Calculated properties

Calculations on Ba4BiBr3 [Cmmm] with r²SCAN+rVV10 yield an average atomic basin volume of barium from Bader analysis of 31.7 Å^3, an average atomic basin volume of bismuth from Bader analysis of 58.6 Å^3 and an average atomic basin volume of bromine from Bader analysis of 40.8 Å^3.
With r2SCAN, we obtain for ordered ScPtGa$_{1.5}$Al$_{0.5}$ [Cm] an average atomic basin volume of scandium from Bader analysis of 11.4 Å^3, an average atomic basin volume of platinum from Bader analysis of 26.9 Å^3, an average atomic basin volume of gallium from Bader analysis of 16.8 Å^3 and an average atomic basin volume of aluminum from Bader analysis of 8.7 Å^3.